DFT results

ωB97X-D3(BJ) predicts that gaseous FeCp(NH2)⁺ (quartet, cation of: amido(cyclopentadienyl)iron) (remark: a structure keeps a stray imaginary mode) has a Hirshfeld charge on the Fe atom of 0.49 e, a Hirshfeld charge on the cyclopentadienyl ligand of 0.40 e, a Hirshfeld charge on the amido ligand of 0.10 e, a Hirshfeld spin population on the Fe atom of 3.12, a Hirshfeld spin population on the cyclopentadienyl ligand of 0.09 and a Hirshfeld spin population on the amido ligand of -0.20.

ωB97X-D3(BJ) predicts that gaseous Fe(C4H6)(CO)3⁺ (doublet, cation of: (butadiene)tricarbonyliron) has a Hirshfeld charge on the Fe atom of 0.10 e, a Hirshfeld charge on the butadiene ligand of 0.44 e, a least positive Hirshfeld charge on one carbonyl ligand of 0.13 e, a most positive Hirshfeld charge on one carbonyl ligand of 0.16 e, a Hirshfeld spin population on the Fe atom of 0.83 and a Hirshfeld spin population on the butadiene ligand of 0.10.

ωB97X-D3(BJ) gives gaseous FeCpCl(CO)2⁺ (doublet, cation of: dicarbonylchloro(cyclopentadienyl)iron) a Hirshfeld charge on the Fe atom of 0.16 e, a Hirshfeld charge on the cyclopentadienyl ligand of 0.54 e, a Hirshfeld charge on the Cl atom of -0.13 e, a Hirshfeld charge on each carbonyl ligand of 0.21 e, a Hirshfeld spin population on the Fe atom of 0.91 and a Hirshfeld spin population on the cyclopentadienyl ligand of -0.05.

ωB97X-D3(BJ) gives gaseous Fe(CO)⁺ (quartet, cation of: carbonyliron) a Hirshfeld charge on the Fe atom of 0.79 e, a Hirshfeld charge on the carbonyl ligand of 0.21 e, a Hirshfeld spin population on the Fe atom of 3.01 and a Hirshfeld spin population on the carbonyl ligand of -0.01.

ωB97X-D3(BJ) gives gaseous FeS2⁻ (sextet, anion of: iron disulfide) a Hirshfeld charge on the Fe atom of 0.24 e, a Hirshfeld charge on each S atom of -0.62 e, a Hirshfeld spin population on the Fe atom of 3.95 and a Hirshfeld spin population on each S atom of 0.52.

ωB97X-D3(BJ) gives gaseous Fe(CO)3(N2)⁺ (quartet, cation of: tricarbonyl(dinitrogen)iron) (remark: a ground state's spin is unsure) a Hirshfeld charge on the Fe atom of 0.23 e, a Hirshfeld charge on each carbonyl ligand of 0.19 e, a Hirshfeld charge on the dinitrogen ligand of 0.20 e, a Hirshfeld spin population on the Fe atom of 2.78, a Hirshfeld spin population on each carbonyl ligand of 0.06 and a Hirshfeld spin population on the dinitrogen ligand of 0.05.

ωB97X-D3(BJ) gives gaseous Fe(C4H6)(CO)3⁻ (doublet, rearranged, anion of: (butadiene)tricarbonyliron) a Hirshfeld charge on the Fe atom of -0.07 e and a Hirshfeld spin population on the Fe atom of 0.99.

ωB97X-D3(BJ) gives gaseous Fe(OH)(Me-amd)⁻ (quartet, rearranged, anion of: (N,N'-dimethylacetamidinato)(hydroxo)iron) a Hirshfeld charge on the Fe atom of -0.03 e and a Hirshfeld spin population on the Fe atom of 2.93.

ωB97X-D3(BJ) gives gaseous FeCpH(CO) (name: carbonyl(cyclopentadienyl)hydridoiron) a Hirshfeld charge on the Fe atom of 0.12 e, a Hirshfeld charge on the cyclopentadienyl ligand of 0.00 e, a Hirshfeld charge on the lone H on the central Fe of -0.12 e, a Hirshfeld charge on the carbonyl ligand of 0.00 e, a Hirshfeld spin population on the Fe atom of 1.99 and a Hirshfeld spin population on the cyclopentadienyl ligand of 0.07.

ωB97X-D3(BJ) predicts that gaseous FeCp(OH)⁻ (quartet, anion of: (cyclopentadienyl)(hydroxo)iron) has a Hirshfeld charge on the Fe atom of -0.01 e, a Hirshfeld charge on the cyclopentadienyl ligand of -0.57 e, a Hirshfeld charge on the hydroxo ligand of -0.42 e, a Hirshfeld spin population on the Fe atom of 2.87, a Hirshfeld spin population on the cyclopentadienyl ligand of 0.06 and a Hirshfeld spin population on the hydroxo ligand of 0.07.

ωB97X-D3(BJ) gives gaseous FeCpCl(CO)2 (name: dicarbonylchloro(cyclopentadienyl)iron) a Hirshfeld charge on the Fe atom of 0.05 e, a Hirshfeld charge on the cyclopentadienyl ligand of 0.16 e, a Hirshfeld charge on the Cl atom of -0.32 e and a Hirshfeld charge on each carbonyl ligand of 0.06 e.

ωB97X-D3(BJ) gives gaseous FeCl(CO)2⁺ (quintet, cation of: dicarbonylchloroiron) a Hirshfeld charge on the Fe atom of 0.54 e, a Hirshfeld charge on the Cl atom of -0.11 e, a Hirshfeld charge on each carbonyl ligand of 0.28 e, a Hirshfeld spin population on the Fe atom of 3.58, a Hirshfeld spin population on the Cl atom of 0.30 and a Hirshfeld spin population on each carbonyl ligand of 0.06.